Cl-covered Si0.5Ge0.5(100)(2×1) (two Cl per dimer, one on each atom), recoil ejection of GeCl from the surface, kick 50° from the outward normal at a random open azimuth to the group GeCl as a whole, which has 2 Ge-Ge and 1 Ge-Si bonds to the surface and whose Ge lies 2.05 Å below the highest atom, 1.22 nm² cell at 0 K, one trajectory after a recoil of 8.153 eV; r2SCAN molecular dynamics; force pulling the GeCl back (at 22.01 fs): 2.12 eV/Å; force pulling the GeCl back (at 48.74 fs): 1.69 eV/Å; force pulling the GeCl back (at 77.84 fs): 0.30 eV/Å; force pulling the GeCl back (at 111.41 fs): 0.07 eV/Å; force pulling the GeCl back (at 149.15 fs): 0.09 eV/Å; force pulling the GeCl back (at 180.83 fs): -0.03 eV/Å